PdAu2Ag5 [Pbam], neutral Pd-on-Au antisite, 32-atom cell, from the pure elements
functional: r2SCAN-L
remark: doubtful: it includes the strain energy of another functional's geometry
formation energy: -0.07 eV

CoPd₃ [I4/mmm, no. 139], (100) facet, 3.8 Å thin film
functional: r²SCAN
net magnetic moment: 0.81 μB/atom